r2SCAN run on InAs (F-43m) with Hg replacing 1.56% of the In atoms (2.8×10²⁰ cm⁻³), periodic array of neutral dopants, at the undoped r2SCAN+rVV10 lattice, no spin-orbit coupling (remark: the same calculation in HSE06 missed its lab check) finished: calculated hole-induced band gap change in the pristine host (jellium model, equal carrier density) = 0.005 eV, increase in the optical gap ΔE_g,opt (undoped host, equal hole density in jellium) = 0.252 eV, hole optical effective mass (undoped host, same hole concentration, jellium background) = 0.470 m0, unscreened plasma frequency ħω_p (undoped host, same hole density, compensating jellium) = 0.903 eV
r²SCAN on r²SCAN+rVV10 geometries run on 2H-MoSe2 (P63/mmc) with Cl on 2.08% of the Se sites (6.7×10²⁰ cm⁻³), bulk layered crystal, periodic array of neutral dopants, at the undoped r2SCAN+rVV10 lattice, site symmetry 3m, no spin-orbit coupling (remark: not checked against measurements; another form is close in energy, and other methods may prefer it; the conduction band edge is ill-defined) finished: change in energy on doping of the lowest component of the split majority-spin conduction band edge = -0.151 eV, majority-spin spectral weight of the lowest CBM sublevel = 33 %, shift ΔE of the second-lowest CBM-derived majority-spin level upon doping = -0.048 eV, majority-spin weight of the second-lowest level split from the CBM = 12 %, doping-induced energy shift of the 3rd-lowest sublevel of the split conduction band edge, majority spin = -0.001 eV, majority-spin weight of the third-lowest level split from the CBM = 49 %
ωB97M-V//ωB97X-D3(BJ) run on gas-phase dissociative ionization e⁻ + NiF(iPr-amd) → NiF + iPr-amd⁺ (rearranged) + 2 e⁻, iPr-amd: N,N'-diisopropylacetamidinato (remark: not checked against measurements) finished: 0 K thermochemical limit for the reaction = 9.35 eV
HSE06 run on tetragonal (P42/nmc) Hf0.25Zr0.75O2 with Sr on 6.25% of the cation sites and compensating vacancies on 3.12% of the O sites, stress-free, one quasi-random Zr23Hf7Sr2O62 cell (remark: the same calculation in r2SCAN+rVV10 missed its lab check; the tetragonal cell is distorted, and is tetragonal only on average; nearer to cubic than to tetragonal) finished: mean static relative permittivity at constant strain = 30.7, smallest principal value of ε_r^S (static) = 26.3, middle principal static relative permittivity at fixed strain = 29.6, largest principal static dielectric constant at fixed strain = 36.2